NbMo₂WSe₈ [Pmm2, no. 25]; r2SCAN+D3(BJ); average distance between W and its 6 nearest neighbours: 2.535 Å
Hf2MoWO10 [Cm]; DFT (PBEsol); average distance between W and its 6 nearest neighbours: 1.920 Å; average distance between Mo and its 6 nearest neighbours: 1.917 Å
NbW3S4Se4 [Cm]; PBE+D3(BJ); average distance between W and its 6 nearest neighbours: 2.483 Å; average distance between Nb and its 6 nearest neighbours: 2.488 Å